DFT results

crystal, symmetry, method, root mean square Fermi speed [×10⁶ m/s], coupling weighted logarithmic mean phonon energy [meV], coupling weighted root mean square phonon energy [meV], lambda times mean square phonon energy [meV²], phonon energy below which half of lambda lies [meV], highest phonon energy [meV]
lanthanum copper germanide (LaCuGe₂), #63, r2SCAN, 0.60, 12, 14, 84, 12, 30
yttrium copper antimonide (YCuSb₂), #129, r2SCAN, 0.85, 10, 13, 75, 13, 22
Ca-Pt-Zn compound Ca₄PtZn₃, #25, r2SCAN, 0.47, 11, 14, 75, 12, 26
Zr3S, Cmcm, r2SCAN, 0.32, 18, 20, 160, 18, 40
Ba-Mg-Ag compound BaMg₆Ag₄, #187, r2SCAN, 0.54, 11, 16, 120, 9.4, 32
Zr12InAl3, P4/mmm, r2SCAN, 0.38, 16, 18, 140, 16, 32